compound, case, theory, remark, smallest-magnitude principal value of the ¹⁷O hyperfine tensor [MHz], ¹⁷O HFC principal value A_ii (second largest in magnitude) [MHz], ¹⁷O HFC principal value A_ii (greatest in magnitude) [MHz], A_iso^core(¹⁷O) [MHz]
monoclinic zirconia, "carbon–strontium defect pair (C_O–Sr_Zr), charge +1, spin 1/2, on the O site with 3 Zr at a mean 2.09 Å, about C1 symmetry, nucleus: O with 1 C at 1.44 Å and 4 Zr at 2.24 to 2.71 Å, 1.44 Å from the atom with the most spin", DFT-HSE06, this charge is never the stable one, 1.83, 3.30, -23.4, 5.61